Simulation summary

- MgNbFe2 (Fm-3m): GGA-PBEsol V/N 13.2 Å³/atom
- GeSeS (P-4m2), 2 + 2 superlattice: HSEsol median of the energy distribution of optical transitions 6.306 eV
- Ir4 Si1 Sn1 Zr2 (#38), 1 + 1 superlattice: vdW-DF-cx computed E_gap 0.00 eV
- CoRu2Sb (P4/mmm): r²SCAN (remark: not the ground state) magnetization M 0.81 μB per atom
- Y2C3N6 (C2/m): mBEEF computed E_gap 3.12 eV
- Ga1 La1 Se1 Te1 (#6), 2 + 2 superlattice: TPSS V/N 27.3 Å³/atom
- rock-salt NbC (Fm-3m): rMS-RPBEl formation energy from the elements -0.59 eV per atom; vs experimental value: formation enthalpy = -138.9 kJ/mol (298 K)
- As1 B1 Si2 (#122): r²SCAN formation energy from the elements -0.09 eV per atom